Ir2Zn2B (P4/mbm), neutral Zn vacancy, 40-atom cell
functional: SOGGA
density of states within about 0.4 eV of the Fermi level: 0.341 states/eV per atom